Relaxed structures from a DFT study of Mg on Si's site at the Si core of the basal 90° Shockley partial in SiC (P63mc)

They can include metastable forms and reference structures, such as a clean host or a free molecule. Learned potentials proposed many of the starting structures, and made any amorphous part.

The defect in the dipole's cell (C448MgSi447, charge -2), relaxed in r2SCAN:
896
Lattice="19.5527 -20.1928 -1.5565 17.7566 20.1928 1.5522 0 0 12.3107" pbc="T T T"
Si 8.972 -2.388 -0.185
C 8.888 -5.506 -0.063
C 17.582 -17.964 -0.013
Si 19.369 -17.343 -0.009
C 19.457 -15.449 -0.01
Si 15.938 -14.796 -0.009
Si 21.243 -14.824 -0.011
C 15.973 -12.902 -0.01
C 21.284 -12.922 -0.013
Si 14.206 -12.274 -0.011
Si 19.512 -12.288 -0.012
Si 24.852 -12.309 -0.021
C 14.205 -10.398 -0.011
C 19.52 -10.396 -0.012
C 24.864 -10.4 -0.015
Si 12.428 -9.793 -0.014
Si 17.741 -9.765 -0.011
Si 23.083 -9.753 -0.013
Si 28.431 -9.759 -0.018
C 12.41 -7.916 -0.019
C 17.719 -7.872 -0.01
C 23.075 -7.846 -0.01
C 28.441 -7.835 -0.012
Si 8.882 -7.357 -0.036
Si 14.17 -7.284 -0.012
Si 19.489 -7.239 -0.009
Si 24.858 -7.192 -0.01
Si 30.234 -7.206 -0.023
C 14.128 -5.406 -0.009
C 19.434 -5.351 -0.007
C 24.829 -5.287 -0.005
C 30.262 -5.302 -0.031
Si 10.643 -4.889 -0.019
Si 5.407 -4.815 -0.022
Si 15.873 -4.748 -0.006
Si 21.202 -4.703 -0.008
Si 32.076 -4.686 -0.015
Si 26.62 -4.601 0.023
C 10.65 -3.057 -0.009
C 5.49 -2.928 -0.019
C 15.77 -2.857 0.002
C 21.082 -2.812 -0.009
C 32.162 -2.783 -0.019
Si 13.987 -2.255 0.004
Si 3.789 -2.24 0.01
Si 19.267 -2.197 -0.004
Si 24.662 -2.095 0.015
Si 30.358 -2.111 -0.032
C 13.78 -0.367 0.028
C 19.046 -0.313 0
C 36.013 -0.303 -0.004
C 26.564 -2.678 0.082
C 4.056 -0.347 0.071
Si 5.931 0.242 0.122
Si 11.989 0.228 0.071
Mg 27.332 0.415 0.306
Si 9.404 0.203 1.202
C 8.07 -3.029 1.363
C 8.966 2.094 1.413
C 20.235 -17.98 1.533
C 22.121 -15.466 1.529
C 16.812 -15.429 1.529
Si 23.919 -14.851 1.521
Si 18.585 -14.807 1.528
C 13.327 -12.88 1.528
C 18.625 -12.911 1.527
C 23.954 -12.94 1.52
Si 16.856 -12.281 1.527
Si 22.178 -12.295 1.525
C 11.549 -10.41 1.526
C 16.86 -10.397 1.527
C 22.19 -10.395 1.526
C 27.539 -10.411 1.52
Si 9.771 -9.812 1.522
Si 15.083 -9.776 1.527
Si 20.408 -9.761 1.528
Si 25.759 -9.752 1.523
C 9.763 -7.944 1.51
C 15.062 -7.892 1.526
C 20.39 -7.862 1.53
C 25.76 -7.834 1.528
Si 11.528 -7.327 1.525
Si 16.823 -7.256 1.529
Si 22.167 -7.222 1.529
Si 27.547 -7.181 1.53
C 6.255 -5.458 1.515
C 11.507 -5.465 1.529
C 16.77 -5.371 1.532
C 22.117 -5.331 1.532
C 27.554 -5.27 1.541
Si 8.028 -4.88 1.457
Si 13.24 -4.788 1.53
Si 18.526 -4.725 1.532
Si 23.894 -4.667 1.532
Si 29.387 -4.66 1.522
C 2.889 -2.872 1.541
C 13.165 -2.897 1.542
C 18.409 -2.833 1.536
C 23.774 -2.779 1.535
C 29.465 -2.79 1.517
Si 6.371 -2.36 1.526
Si 11.394 -2.312 1.526
Si 16.61 -2.217 1.542
Si 21.942 -2.17 1.533
Si 33.108 -2.169 1.53
C 21.685 -0.294 1.532
C 33.363 -0.277 1.504
Si 19.896 0.326 1.539
Si 35.158 0.336 1.525
Si 25.122 0.477 1.512
C 19.722 2.22 1.543
Si 5.181 2.796 1.544
Si 10.751 2.757 1.515
Si 16.154 2.82 1.546
Si 21.477 2.857 1.541
Si 31.849 2.892 1.548
C 5.249 4.696 1.535
C 10.687 4.659 1.53
C 16.066 4.712 1.542
C 21.395 4.747 1.545
C 31.926 4.784 1.544
Si 7.056 5.308 1.508
Si 12.469 5.316 1.539
Si 17.839 5.353 1.543
Si 23.154 5.392 1.548
Si 28.421 5.448 1.543
C 7.077 7.228 1.525
C 12.443 7.225 1.539
C 17.796 7.25 1.543
C 23.117 7.279 1.546
C 28.426 7.323 1.543
Si 10.654 7.855 1.536
Si 16.013 7.869 1.542
Si 21.344 7.881 1.544
Si 26.65 7.907 1.547
C 10.657 9.77 1.539
C 16.006 9.764 1.543
C 21.328 9.763 1.542
C 26.643 9.775 1.537
Si 14.228 10.403 1.542
Si 19.558 10.393 1.542
Si 24.867 10.378 1.539
C 24.865 12.249 1.534
C 14.251 12.308 1.544
C 19.571 12.286 1.543
Si 16.038 12.93 1.545
Si 21.346 12.896 1.541
C 16.095 14.824 1.548
C 21.389 14.779 1.542
Si 17.889 15.45 1.549
Si 27.669 -2.07 1.639
C 11.152 -0.422 1.592
C 1.347 -0.318 1.551
C 16.385 -0.331 1.559
Si 3.151 0.302 1.567
Si 14.568 0.284 1.583
Si 29.916 0.38 1.574
C 3.354 2.193 1.551
C 14.379 2.177 1.55
C 30.087 2.292 1.562
C 24.91 2.37 1.557
Si 26.678 2.94 1.567
C 26.663 4.839 1.577
C 18.005 17.346 1.555
Si 16.253 17.995 1.553
C 6.744 -0.524 1.758
C 28.284 -0.374 1.967
C 8.276 -0.528 2.471
Si 8.807 -2.359 2.905
Si 8.882 -7.343 3.044
C 8.877 -5.481 3.019
Si 10.616 -4.833 3.049
Si 7.941 2.719 2.971
C 7.954 4.641 3.025
C 17.583 -17.963 3.068
Si 19.368 -17.341 3.07
C 19.456 -15.447 3.067
Si 15.949 -14.781 3.067
Si 21.241 -14.822 3.066
C 15.979 -12.895 3.067
C 21.283 -12.921 3.064
Si 14.206 -12.279 3.068
Si 19.511 -12.287 3.066
Si 24.854 -12.31 3.057
C 14.206 -10.403 3.067
C 19.52 -10.396 3.067
C 24.866 -10.401 3.062
Si 12.43 -9.797 3.063
Si 17.741 -9.766 3.067
Si 23.083 -9.755 3.065
Si 28.431 -9.757 3.061
C 12.417 -7.926 3.059
C 17.718 -7.874 3.068
C 23.074 -7.848 3.068
C 28.441 -7.833 3.07
Si 14.172 -7.285 3.063
Si 19.488 -7.24 3.069
Si 24.857 -7.196 3.067
Si 30.233 -7.202 3.072
C 14.131 -5.406 3.064
C 19.432 -5.352 3.071
C 24.826 -5.294 3.069
C 30.262 -5.293 3.08
Si 5.408 -4.82 3.064
Si 15.873 -4.746 3.071
Si 21.199 -4.705 3.071
Si 32.081 -4.686 3.071
Si 26.615 -4.614 3.072
C 5.495 -2.942 3.072
C 10.573 -2.937 3.056
C 15.767 -2.853 3.078
C 21.076 -2.816 3.072
C 32.176 -2.794 3.08
C 26.549 -2.698 3.083
Si 3.784 -2.249 3.08
Si 13.978 -2.248 3.086
Si 19.264 -2.197 3.075
Si 24.664 -2.112 3.057
Si 30.383 -2.079 3.053
C 3.973 -0.351 3.11
C 13.694 -0.366 3.14
C 19.038 -0.315 3.074
C 24.31 -0.255 3.063
C 36.007 -0.302 3.075
C 30.861 -0.229 3.05
Si 5.765 0.239 3.146
Si 0.504 0.32 3.093
Si 17.245 0.31 3.086
Si 22.53 0.35 3.068
Si 32.582 0.37 3.069
C 6.068 2.13 3.067
C 11.66 2.119 3.086
C 17.066 2.204 3.083
C 22.346 2.242 3.087
C 32.722 2.264 3.08
C 27.532 2.366 3.15
Si 2.487 2.83 3.092
Si 13.452 2.782 3.089
Si 18.826 2.84 3.079
Si 24.074 2.917 3.089
Si 34.487 2.873 3.078
Si 29.272 2.991 3.093
C 13.375 4.68 3.08
C 18.739 4.729 3.081
C 24.028 4.799 3.102
C 29.301 4.852 3.083
Si 9.758 5.279 3.064
Si 15.157 5.334 3.082
Si 20.503 5.369 3.081
Si 25.785 5.434 3.098
Si 31.067 5.433 3.081
C 9.757 7.207 3.074
C 15.121 7.238 3.081
C 20.461 7.261 3.082
C 25.767 7.311 3.091
Si 7.977 7.864 3.068
Si 13.333 7.861 3.08
Si 18.684 7.875 3.081
Si 23.994 7.897 3.084
Si 29.307 7.914 3.08
C 13.331 9.766 3.081
C 18.671 9.764 3.081
C 23.982 9.768 3.079
Si 11.552 10.421 3.079
Si 16.898 10.398 3.081
Si 22.211 10.387 3.08
C 11.568 12.341 3.081
C 16.918 12.297 3.083
C 22.215 12.269 3.079
Si 18.698 12.917 3.083
Si 23.989 12.865 3.073
Si 13.363 12.955 3.082
C 18.753 14.807 3.085
C 13.41 14.852 3.083
Si 20.537 15.426 3.084
Si 15.217 15.47 3.086
C 15.327 17.367 3.089
Si 18.91 17.979 3.094
Si 11.819 0.219 3.187
Si 27.869 0.543 3.469
Si 8.338 0.212 4.293
C 8.056 -3.008 4.496
Si 29.973 0.546 4.498
C 8.794 2.08 4.502
C 20.235 -17.978 4.608
Si 22.037 -17.36 4.611
C 22.121 -15.465 4.603
C 16.808 -15.433 4.607
Si 18.583 -14.81 4.607
Si 23.919 -14.849 4.596
C 13.322 -12.888 4.607
C 18.624 -12.913 4.606
C 23.953 -12.939 4.596
Si 16.856 -12.281 4.607
Si 22.178 -12.295 4.602
C 11.549 -10.41 4.602
C 16.859 -10.397 4.607
C 22.19 -10.396 4.604
C 27.538 -10.412 4.597
Si 9.772 -9.811 4.597
Si 15.083 -9.776 4.605
Si 20.408 -9.76 4.605
Si 25.76 -9.752 4.601
C 9.765 -7.945 4.583
C 15.061 -7.89 4.604
C 20.39 -7.862 4.607
C 25.76 -7.832 4.606
Si 11.527 -7.325 4.589
Si 16.822 -7.256 4.607
Si 22.168 -7.222 4.607
Si 27.544 -7.174 4.609
C 6.256 -5.464 4.596
C 11.505 -5.459 4.582
C 16.769 -5.371 4.61
C 22.119 -5.329 4.61
C 27.534 -5.247 4.619
Si 8.019 -4.87 4.556
Si 13.246 -4.799 4.604
Si 18.525 -4.725 4.61
Si 23.899 -4.669 4.609
Si 29.337 -4.594 4.602
C 2.892 -2.866 4.621
C 13.179 -2.918 4.614
C 18.406 -2.834 4.614
C 23.793 -2.776 4.61
C 29.334 -2.626 4.602
Si 11.413 -2.365 4.626
Si 6.375 -2.301 4.608
Si 16.61 -2.217 4.618
Si 21.941 -2.17 4.61
Si 33.127 -2.17 4.605
C 1.363 -0.318 4.642
C 16.397 -0.331 4.624
C 21.655 -0.295 4.599
C 33.388 -0.281 4.617
Si 14.592 0.286 4.64
Si 19.877 0.325 4.612
Si 35.169 0.337 4.622
Si 25.089 0.378 4.609
C 3.369 2.188 4.635
C 14.394 2.18 4.623
C 19.712 2.22 4.62
C 24.95 2.282 4.633
C 30.151 2.402 4.628
Si 10.682 2.684 4.598
Si 5.201 2.782 4.627
Si 16.16 2.823 4.621
Si 21.462 2.861 4.618
Si 31.893 2.938 4.62
C 10.654 4.619 4.609
C 5.256 4.686 4.615
C 16.07 4.713 4.62
C 21.389 4.75 4.622
C 26.659 4.832 4.646
C 31.945 4.814 4.62
Si 7.063 5.295 4.587
Si 12.452 5.296 4.616
Si 17.841 5.354 4.62
Si 23.142 5.41 4.625
Si 28.422 5.441 4.628
C 7.08 7.22 4.603
C 12.435 7.215 4.617
C 17.798 7.251 4.62
C 23.111 7.29 4.624
C 28.424 7.315 4.623
Si 10.652 7.856 4.613
Si 16.014 7.87 4.619
Si 21.339 7.886 4.621
Si 26.649 7.909 4.624
C 10.657 9.771 4.616
C 16.006 9.765 4.62
C 21.325 9.766 4.619
C 26.643 9.774 4.615
Si 14.229 10.405 4.619
Si 19.557 10.394 4.62
Si 24.868 10.38 4.616
C 14.251 12.311 4.62
C 19.57 12.286 4.621
C 24.866 12.254 4.611
Si 16.038 12.931 4.621
Si 21.345 12.895 4.619
C 16.095 14.824 4.623
C 21.388 14.778 4.621
Si 17.889 15.451 4.625
C 18.005 17.349 4.632
Si 16.251 17.995 4.629
Si 27.366 -2.053 4.662
C 6.593 -0.404 4.688
Si 3.179 0.297 4.667
Si 26.667 2.963 4.661
C 11.022 -0.535 4.836
C 26.861 -0.233 4.809
C 9.48 -0.556 5.513
Si 8.973 -2.388 5.97
C 17.584 -17.965 6.144
Si 19.37 -17.343 6.147
C 19.457 -15.449 6.145
Si 15.937 -14.797 6.144
Si 21.243 -14.824 6.144
C 15.971 -12.904 6.144
C 21.284 -12.922 6.142
Si 14.203 -12.277 6.144
Si 19.511 -12.288 6.143
Si 24.852 -12.309 6.135
C 14.204 -10.401 6.142
C 19.52 -10.396 6.144
C 24.864 -10.4 6.14
Si 12.427 -9.793 6.141
Si 17.741 -9.765 6.144
Si 23.083 -9.755 6.143
Si 28.432 -9.76 6.136
C 12.41 -7.916 6.136
C 17.718 -7.873 6.145
C 23.074 -7.847 6.146
C 28.443 -7.838 6.141
Si 8.882 -7.356 6.12
Si 14.17 -7.283 6.143
Si 19.488 -7.24 6.146
Si 24.857 -7.197 6.146
Si 30.234 -7.203 6.133
C 8.888 -5.505 6.092
C 14.128 -5.405 6.147
C 19.431 -5.352 6.149
C 30.262 -5.291 6.128
Si 10.643 -4.889 6.136
Si 5.407 -4.815 6.134
Si 15.873 -4.748 6.15
Si 21.198 -4.705 6.148
Si 32.081 -4.686 6.14
C 10.651 -3.057 6.146
C 5.49 -2.927 6.136
C 21.074 -2.814 6.15
C 32.17 -2.785 6.137
Si 30.378 -2.102 6.121
C 24.218 -0.263 6.122
C 30.682 -0.217 6.089
Si 22.475 0.347 6.138
Si 32.509 0.368 6.128
C 11.686 2.12 6.142
Si 7.952 2.722 6.09
C 7.957 4.644 6.125
Si 9.758 5.283 6.144
Si 7.977 7.864 6.145
C 24.826 -5.292 6.152
Si 26.618 -4.617 6.18
C 15.77 -2.857 6.157
C 26.559 -2.691 6.237
Si 13.987 -2.254 6.159
Si 3.789 -2.24 6.166
Si 19.26 -2.197 6.154
Si 24.635 -2.116 6.172
C 13.78 -0.366 6.183
C 4.055 -0.347 6.227
C 19.033 -0.313 6.159
C 36.021 -0.304 6.155
Si 11.989 0.228 6.226
Si 0.502 0.322 6.17
Si 17.232 0.31 6.169
C 6.099 2.139 6.183
C 17.061 2.203 6.164
C 22.338 2.246 6.155
C 32.708 2.258 6.157
C 27.508 2.355 6.22
Si 13.464 2.794 6.153
Si 18.823 2.839 6.161
Si 24.065 2.928 6.153
Si 29.264 2.944 6.174
Si 34.483 2.867 6.159
C 13.38 4.687 6.155
C 18.737 4.729 6.16
C 24.023 4.803 6.158
C 29.291 4.822 6.169
Si 15.16 5.337 6.157
Si 20.501 5.369 6.161
Si 25.781 5.437 6.175
Si 31.06 5.422 6.159
C 9.758 7.209 6.151
C 15.122 7.239 6.157
C 20.46 7.261 6.16
C 25.766 7.31 6.165
Si 13.334 7.86 6.155
Si 18.683 7.876 6.16
Si 23.992 7.898 6.161
Si 29.307 7.916 6.159
C 13.333 9.763 6.156
C 18.67 9.764 6.159
C 23.982 9.769 6.156
Si 11.554 10.415 6.156
Si 16.897 10.399 6.159
Si 22.211 10.387 6.158
C 11.575 12.329 6.159
C 16.917 12.297 6.16
C 22.216 12.269 6.157
Si 18.698 12.918 6.16
Si 23.99 12.862 6.152
Si 13.367 12.951 6.16
C 13.418 14.848 6.163
C 18.753 14.808 6.163
Si 20.538 15.429 6.162
Si 15.223 15.468 6.164
C 15.339 17.363 6.169
Si 18.913 17.979 6.174
Si 5.931 0.242 6.278
Si 27.159 0.535 6.52
Si 9.404 0.203 7.357
C 8.07 -3.029 7.518
Si 8.028 -4.88 7.612
Si 25.066 0.531 7.579
C 8.966 2.094 7.568
C 20.234 -17.981 7.69
C 22.121 -15.467 7.684
C 16.809 -15.432 7.682
Si 23.919 -14.851 7.677
Si 18.583 -14.809 7.682
C 13.326 -12.881 7.683
C 18.624 -12.912 7.682
C 23.953 -12.94 7.676
Si 16.856 -12.282 7.682
Si 22.178 -12.295 7.68
C 11.549 -10.409 7.68
C 16.86 -10.397 7.682
C 22.19 -10.396 7.682
C 27.539 -10.411 7.675
Si 9.771 -9.811 7.678
Si 15.083 -9.776 7.681
Si 20.407 -9.762 7.683
Si 25.759 -9.754 7.679
C 9.763 -7.943 7.666
C 15.062 -7.892 7.68
C 20.389 -7.863 7.685
C 25.761 -7.837 7.683
Si 11.528 -7.327 7.681
Si 16.823 -7.256 7.684
Si 22.166 -7.224 7.685
Si 27.55 -7.19 7.683
C 6.255 -5.457 7.67
C 11.507 -5.465 7.684
C 16.769 -5.371 7.688
C 22.114 -5.333 7.687
C 27.56 -5.283 7.69
Si 13.24 -4.788 7.685
Si 18.525 -4.725 7.689
Si 23.89 -4.674 7.69
Si 29.385 -4.657 7.681
C 2.89 -2.872 7.697
C 13.165 -2.896 7.697
C 18.406 -2.833 7.693
C 23.765 -2.785 7.694
C 29.46 -2.765 7.681
Si 6.372 -2.36 7.681
Si 11.394 -2.312 7.681
Si 16.608 -2.216 7.699
Si 21.933 -2.173 7.691
Si 33.117 -2.172 7.682
Si 27.66 -2.095 7.747
C 11.152 -0.422 7.747
C 1.348 -0.318 7.709
C 16.382 -0.331 7.718
C 21.667 -0.293 7.689
C 33.37 -0.28 7.665
Si 3.152 0.301 7.724
Si 14.566 0.284 7.74
Si 19.882 0.326 7.698
Si 35.163 0.335 7.684
Si 29.937 0.39 7.67
C 3.355 2.193 7.707
C 14.378 2.177 7.706
C 19.718 2.22 7.699
C 30.087 2.288 7.71
C 24.904 2.389 7.706
Si 5.181 2.796 7.699
Si 10.751 2.757 7.67
Si 16.152 2.82 7.702
Si 21.469 2.862 7.699
Si 31.856 2.891 7.699
C 5.249 4.696 7.69
C 10.687 4.659 7.685
C 16.065 4.712 7.698
C 21.392 4.749 7.7
C 31.922 4.781 7.698
C 26.661 4.851 7.722
Si 7.056 5.308 7.663
Si 12.469 5.315 7.694
Si 17.839 5.353 7.699
Si 23.147 5.399 7.707
Si 28.422 5.454 7.704
C 7.077 7.228 7.681
C 12.443 7.225 7.695
C 17.796 7.25 7.698
C 23.115 7.282 7.701
C 28.424 7.324 7.697
Si 10.654 7.854 7.691
Si 16.013 7.869 7.698
Si 21.342 7.883 7.699
Si 26.648 7.913 7.701
C 10.658 9.769 7.694
C 16.006 9.764 7.698
C 21.327 9.764 7.697
C 26.643 9.778 7.691
Si 14.228 10.403 7.697
Si 19.557 10.394 7.698
Si 24.866 10.38 7.694
C 24.864 12.25 7.69
C 14.251 12.308 7.699
C 19.571 12.286 7.699
Si 16.039 12.93 7.7
Si 21.346 12.896 7.696
C 16.096 14.823 7.703
C 21.388 14.78 7.697
Si 17.89 15.449 7.704
C 18.008 17.345 7.71
Si 16.256 17.995 7.707
C 28.182 -0.245 7.835
Si 26.66 2.989 7.753
C 6.744 -0.524 7.914
C 8.276 -0.528 8.627
Si 8.807 -2.359 9.061
Si 7.941 2.719 9.127
C 17.575 -17.964 9.223
Si 19.363 -17.342 9.226
C 19.453 -15.448 9.223
Si 15.948 -14.783 9.222
Si 21.24 -14.823 9.221
C 15.979 -12.896 9.222
C 21.282 -12.921 9.219
Si 14.209 -12.276 9.223
Si 19.51 -12.288 9.221
Si 24.854 -12.311 9.212
C 14.207 -10.401 9.22
C 19.519 -10.396 9.222
C 24.866 -10.402 9.218
Si 12.43 -9.797 9.219
Si 17.74 -9.767 9.222
Si 23.083 -9.756 9.221
Si 28.432 -9.759 9.217
C 12.417 -7.926 9.214
C 17.718 -7.874 9.223
C 23.073 -7.85 9.223
C 28.442 -7.836 9.225
Si 8.881 -7.344 9.2
Si 14.172 -7.285 9.218
Si 19.488 -7.24 9.224
Si 24.856 -7.2 9.223
Si 30.234 -7.205 9.227
C 8.877 -5.481 9.175
C 14.13 -5.407 9.22
C 19.432 -5.353 9.227
C 24.826 -5.3 9.223
C 30.264 -5.295 9.233
Si 5.408 -4.82 9.22
Si 10.616 -4.834 9.204
Si 15.872 -4.746 9.227
Si 21.199 -4.705 9.228
Si 32.085 -4.695 9.226
Si 26.619 -4.632 9.214
C 5.496 -2.942 9.228
C 10.573 -2.938 9.211
C 15.766 -2.854 9.235
C 21.075 -2.815 9.231
C 32.186 -2.803 9.231
C 26.563 -2.733 9.198
Si 3.784 -2.249 9.236
Si 13.978 -2.248 9.242
Si 19.263 -2.198 9.233
Si 24.681 -2.11 9.201
Si 30.407 -2.112 9.225
C 19.037 -0.315 9.234
C 36.004 -0.302 9.236
C 24.356 -0.234 9.157
C 30.817 -0.25 9.177
Si 17.244 0.31 9.244
Si 22.539 0.356 9.208
Si 32.556 0.36 9.213
C 6.069 2.13 9.222
C 11.66 2.119 9.241
C 17.066 2.204 9.239
C 22.349 2.247 9.238
C 32.713 2.256 9.233
Si 2.486 2.83 9.249
Si 13.452 2.782 9.245
Si 18.826 2.841 9.237
Si 34.482 2.869 9.233
Si 29.271 2.99 9.247
C 7.954 4.641 9.181
C 13.375 4.68 9.236
C 18.739 4.73 9.237
C 29.3 4.851 9.236
Si 9.758 5.279 9.219
Si 15.157 5.334 9.238
Si 20.503 5.37 9.24
Si 31.067 5.433 9.238
C 9.757 7.206 9.229
C 15.121 7.238 9.237
C 20.461 7.261 9.238
C 25.765 7.318 9.24
Si 7.977 7.864 9.223
Si 13.333 7.86 9.236
Si 18.684 7.876 9.237
Si 23.992 7.9 9.24
Si 29.308 7.916 9.237
C 13.331 9.766 9.236
C 18.671 9.764 9.237
C 23.981 9.771 9.234
Si 11.552 10.42 9.234
Si 16.898 10.398 9.237
Si 22.21 10.388 9.236
C 11.569 12.34 9.236
C 16.918 12.297 9.238
C 22.215 12.27 9.235
Si 18.698 12.917 9.238
Si 23.989 12.865 9.228
Si 13.365 12.952 9.236
C 13.413 14.85 9.237
C 18.753 14.807 9.241
Si 20.538 15.426 9.239
Si 15.22 15.468 9.241
C 15.332 17.365 9.243
C 3.974 -0.351 9.266
C 13.694 -0.366 9.297
Si 5.765 0.239 9.302
Si 11.819 0.219 9.343
Si 0.503 0.32 9.251
C 27.525 2.378 9.284
Si 24.076 2.923 9.265
C 24.027 4.802 9.253
Si 25.781 5.447 9.259
Si 18.911 17.978 9.25
Si 27.85 0.547 9.542
Si 8.338 0.212 10.449
Si 29.94 0.546 10.63
C 9.764 -7.946 10.739
Si 11.527 -7.325 10.744
C 11.505 -5.459 10.737
Si 8.019 -4.871 10.711
C 8.056 -3.008 10.651
C 29.337 -2.64 10.747
C 21.687 -0.291 10.747
C 26.826 -0.313 10.72
Si 25.141 0.375 10.745
C 8.794 2.08 10.658
Si 7.063 5.294 10.742
C 20.232 -17.979 10.763
Si 22.036 -17.36 10.766
C 22.12 -15.465 10.758
C 16.806 -15.434 10.762
Si 18.582 -14.811 10.763
Si 23.918 -14.849 10.752
C 13.331 -12.878 10.762
C 18.624 -12.913 10.761
C 23.953 -12.939 10.751
Si 16.856 -12.282 10.762
Si 22.177 -12.295 10.757
C 11.55 -10.41 10.758
C 16.859 -10.397 10.762
C 22.19 -10.396 10.76
C 27.538 -10.412 10.753
Si 9.772 -9.813 10.753
Si 15.083 -9.775 10.76
Si 20.408 -9.76 10.761
Si 25.759 -9.752 10.757
C 15.061 -7.89 10.759
C 20.391 -7.86 10.762
C 25.759 -7.833 10.761
Si 16.823 -7.256 10.762
Si 22.17 -7.22 10.762
Si 27.543 -7.174 10.765
C 6.256 -5.464 10.752
C 16.769 -5.371 10.765
C 22.123 -5.326 10.764
C 27.533 -5.25 10.772
Si 13.246 -4.799 10.759
Si 18.525 -4.725 10.766
Si 23.905 -4.661 10.762
Si 29.336 -4.601 10.757
C 2.891 -2.866 10.776
C 13.179 -2.918 10.769
C 18.407 -2.834 10.771
C 23.808 -2.765 10.758
Si 11.413 -2.365 10.782
Si 6.375 -2.301 10.764
Si 16.61 -2.217 10.774
Si 21.956 -2.167 10.763
Si 33.122 -2.173 10.765
Si 27.347 -2.057 10.789
C 6.593 -0.404 10.843
C 1.362 -0.318 10.798
C 16.398 -0.332 10.781
C 33.357 -0.281 10.77
Si 3.179 0.297 10.823
Si 14.593 0.286 10.797
Si 19.895 0.326 10.764
Si 35.152 0.337 10.776
C 3.369 2.188 10.79
C 14.395 2.18 10.779
C 19.717 2.22 10.774
C 24.964 2.284 10.783
C 30.142 2.396 10.775
Si 10.682 2.684 10.754
Si 5.201 2.781 10.783
Si 16.161 2.823 10.777
Si 21.468 2.859 10.777
Si 31.884 2.935 10.774
Si 26.687 2.969 10.839
C 10.653 4.619 10.765
C 5.256 4.686 10.77
C 16.07 4.713 10.775
C 21.392 4.75 10.778
C 26.658 4.849 10.785
C 31.945 4.812 10.774
Si 12.452 5.295 10.771
Si 17.842 5.354 10.776
Si 23.147 5.407 10.785
Si 28.424 5.444 10.788
C 7.08 7.22 10.758
C 12.435 7.214 10.772
C 17.798 7.251 10.776
C 23.114 7.288 10.779
C 28.427 7.32 10.777
Si 10.652 7.855 10.768
Si 16.014 7.869 10.775
Si 21.341 7.885 10.777
Si 26.65 7.907 10.78
C 10.657 9.77 10.771
C 16.006 9.764 10.775
C 21.326 9.766 10.775
C 26.642 9.774 10.77
Si 14.229 10.405 10.774
Si 19.557 10.394 10.776
Si 24.868 10.38 10.772
C 14.251 12.31 10.776
C 19.57 12.285 10.777
C 24.866 12.254 10.767
Si 16.039 12.931 10.777
Si 21.345 12.895 10.775
C 16.095 14.824 10.779
C 21.388 14.778 10.776
Si 17.89 15.451 10.781
C 18.005 17.349 10.788
Si 16.251 17.995 10.786
C 11.022 -0.535 10.992
C 9.48 -0.556 11.669
C 30.622 -0.217 12.25
Si 7.952 2.722 12.246
C 24.264 -0.252 12.273
Si 0.497 0.322 12.323
Si 17.24 0.31 12.323
Si 22.523 0.349 12.296
Si 32.476 0.371 12.288
C 6.099 2.139 12.339
C 11.687 2.12 12.297
C 17.065 2.203 12.319
C 22.347 2.243 12.309
C 32.697 2.258 12.313
Si 13.464 2.794 12.309
Si 18.827 2.838 12.316
Si 24.082 2.909 12.319
Si 34.475 2.866 12.315
Si 29.253 2.963 12.332
C 7.957 4.644 12.28
C 13.38 4.687 12.311
C 18.739 4.728 12.316
C 24.031 4.794 12.313
C 29.316 4.847 12.323
Si 9.758 5.283 12.299
Si 15.16 5.337 12.312
Si 20.504 5.367 12.317
Si 25.791 5.427 12.335
Si 31.068 5.434 12.316
C 9.758 7.209 12.306
C 15.123 7.239 12.313
C 20.462 7.26 12.316
C 25.769 7.307 12.321
Si 7.977 7.864 12.3
Si 13.334 7.859 12.31
Si 18.684 7.875 12.315
Si 23.996 7.895 12.318
Si 29.31 7.915 12.315
C 13.333 9.763 12.312
C 18.671 9.764 12.315
C 23.982 9.768 12.312
Si 11.555 10.414 12.311
Si 16.898 10.398 12.315
Si 22.212 10.386 12.313
C 11.575 12.326 12.313
C 16.917 12.297 12.316
C 22.216 12.268 12.312
Si 13.367 12.95 12.316
Si 18.698 12.917 12.316
Si 23.99 12.862 12.307
C 13.417 14.846 12.319
C 18.753 14.808 12.319
Si 20.538 15.429 12.318
Si 15.221 15.467 12.32
C 15.335 17.364 12.324
Si 18.912 17.979 12.33
C 27.537 2.466 12.352
